Computed values

Ag2CO3 (No. 11), -1.5% uniaxial strain along [100] by PBEsol (remark: doubtful) => directional harmonic mean hole mass ⟨1/m_h*⟩⁻¹ 1.059 mₑ
AlMo5 (Cmmm) by HSE06 => calculated band-gap energy 0.00 eV